Computed values

SnSe2 (tin(IV) selenide) (I-42d) | r2SCAN+rVV10 | Sn phonon band center: 142 1/cm | Se phonon band center: 131 1/cm